monoclinic SbAlTe$_3$ (P2$_1$/m, monoclinic) by HSE12s (remark: doubtful: the gap is so narrow that the bands may be inverted) -> hole mass (harmonic mean over directions) 0.558 m_e
monoclinic W$_4$S$_6$TeSe (Pm, monoclinic) by LDA -> hole mass (harmonic mean over directions) 0.802 m_e
Al3InAsSb3 (Cm) by OFR2 -> hole mass (harmonic mean over directions) 0.177 m_e, energy of mixing from In4AsSb3 and Al4AsSb3 in the I-42m structure 2.411 meV/atom
Sb8SeS5Te6 (Cm) by rev-vdW-DF2 -> hole mass (harmonic mean over directions) 0.383 m_e, energy of mixing from Sb4Se3Te3 and Sb4S3Te3 in the R3m structure -1.620 meV/atom
monoclinic Na$_3$LiN$_{12}$ (C2/m, monoclinic) by r²SCAN -> hole mass (harmonic mean over directions) 2.152 m_e, energy of mixing from LiN3 and NaN3 in the C2/m structure 10.11 meV/atom
Zr3Pd4As4 (I-42m) by r²SCAN -> hole mass (harmonic mean over directions) 0.313 m_e
rhombohedral La$_2$SeF$_2$Cl$_2$ (R$\bar{3}$m, rhombohedral), sheet, 2L by r2SCAN+rVV10 -> hole mass (harmonic mean over directions) 0.638 m_e
triclinic PbBiAsO$_5$ (P$\bar{1}$, triclinic) by GGA-PBEsol -> hole mass (harmonic mean over directions) 2.438 m_e, shear modulus (Hill average) 21.69 GPa, Young's modulus (Hill average) 52.83 GPa, highest zone-centre vibration of the computed cell 799.1 cm⁻¹, Poisson's ratio (Hill average) 0.218, longitudinal speed of sound in a polycrystal 2.844 km/s
SnTaNbO6 (Cm) by r²SCAN (remark: doubtful) -> hole mass (harmonic mean over directions) 2.282 m_e
orthorhombic NaCN$_4$H$_3$O (Pmma, orthorhombic) by r2SCAN+D3(BJ) (remark: doubtful) -> hole mass (harmonic mean over directions) 1.685 m_e
tetragonal MgHg$_2$Zn$_2$Te$_5$ (I$\bar{4}$m2, tetragonal) by GGA-PBEsol -> hole mass (harmonic mean over directions) 0.106 m_e, shear modulus (Hill average) 16.37 GPa, Young's modulus (Hill average) 43.65 GPa, elastic constant C11 70.25 GPa, elastic constant C12 23.51 GPa
tetragonal Bi$_2$O$_2$ClBr (P4mm, tetragonal), sheet, 2L by r2SCAN+rVV10 (remark: doubtful) -> hole mass (harmonic mean over directions) 1.073 m_e
orthorhombic boron monoselenide (Fmm2, orthorhombic), sheet, 4L by LDA -> hole mass (harmonic mean over directions) 4.093 m_e
monoclinic Sr$_6$SeTe$_5$ (C2/m, monoclinic) by GGA-PBEsol -> hole mass (harmonic mean over directions) 0.341 m_e, shear modulus (Hill average) 22.82 GPa, Young's modulus (Hill average) 56.76 GPa, Poisson's ratio (Hill average) 0.244, longitudinal speed of sound in a polycrystal 3.700 km/s
triclinic CuAgAl$_2$STe$_3$ (P1, triclinic) by LDA -> hole mass (harmonic mean over directions) 0.276 m_e, energy of mixing from Cu2Al2STe3 and Ag2Al2STe3 in the C2 structure 5.349 meV/atom
ScIn2AlN4 (R3m) by WC (remark: doubtful) -> hole mass (harmonic mean over directions) 0.604 m_e
monoclinic Ca$_6$SeTe$_2$S$_3$ (C2, monoclinic) by GLLB-SC -> hole mass (harmonic mean over directions) 0.489 m_e
monoclinic BaScCuTe$_3$ (P2$_1$/m, monoclinic) by AM05 (remark: doubtful: the gap is so narrow that the bands may be inverted) -> hole mass (harmonic mean over directions) 0.402 m_e
orthorhombic Ca$_3$MgSO$_3$ (Amm2, orthorhombic) by r²SCAN -> hole mass (harmonic mean over directions) 0.754 m_e
orthorhombic Cs$_2$SnBr$_2$Cl$_2$I$_2$ (Fmmm, orthorhombic) by HSE (remark: doubtful) -> hole mass (harmonic mean over directions) 1.060 m_e
rhombohedral Ca$_6$SiGeN$_6$ (R3, rhombohedral) by LDA -> hole mass (harmonic mean over directions) 1.139 m_e
tetragonal CsRbK$_2$Sr$_4$Bi$_4$ (I4mm, tetragonal) by r²SCAN -> hole mass (harmonic mean over directions) 0.830 m_e, energy of mixing from RbKSr2Bi2 and CsKSr2Bi2 in the P4mm structure 0.227 meV/atom
tetragonal Cs$_4$BaSrCd$_2$As$_4$ (I$\bar{4}$2m, tetragonal) by r²SCAN -> hole mass (harmonic mean over directions) 2.388 m_e, shear modulus (Hill average) 9.71 GPa, Young's modulus (Hill average) 25.33 GPa, energy of mixing from Cs2SrCdAs2 and Cs2BaCdAs2 in the P-4m2 structure 1.583 meV/atom, Poisson's ratio (Hill average) 0.304, longitudinal speed of sound in a polycrystal 2.690 km/s
BaMgS2 (Pmmn) by WC -> hole mass (harmonic mean over directions) 0.554 m_e